DFT results

At the r2SCAN meta-GGA level, the (100) surface of Cr2NiB2 (Immm) (10.6 Å film) shows a density of states within about 0.2 eV of the Fermi level of 0.696 states/eV per atom. According to WC, the (100) surface of YFeCrSi2 (I-4m2) (5.8 Å film) has a work function of 3.74 eV.